Calculated properties

Sc2Ni3GaSi4 (space group Ibam) / r2SCAN meta-GGA / B0: 146 GPa
MgPd2Zn (space group I4/mmm) / r2SCAN meta-GGA / B0: 131 GPa
La6GaBr7 (space group Fm-3m) / r2SCAN+U / B0: 34 GPa
ScRbO2 (space group No. 166) / DFT (PBE) / B0: 95 GPa
WMoC (space group Pmn21) / r2SCAN meta-GGA / B0: 329 GPa
HoAu4 (space group Pnma) / DFT (PBE) / B0: 113 GPa
PtLi2Si (space group No. 216) / r2SCAN meta-GGA / B0: 110 GPa
Co2KAs2 (space group No. 139) / r2SCAN+rVV10 / B0: 58 GPa
NbO (space group No. 221) / r2SCAN meta-GGA / B0: 260 GPa
CdCrO3(SO4) (space group P21) / r2SCAN meta-GGA / B0: 20 GPa
TiVCSe (space group Pnma) / DFT (PBE) / B0: 167 GPa
PbPt2Li4Si (space group No. 115) / r2SCAN meta-GGA / B0: 85 GPa
PdMgF6 (space group No. 148) / r2SCAN+rVV10 / B0: 48 GPa
ScNiSi (space group Pnma) / DFT (PBE) / B0: 134 GPa
Rb3VO8C (space group No. 8) / r2SCAN+rVV10 / B0: 33 GPa
InNi4Dy (space group No. 216) / DFT (PBE) / B0: 134 GPa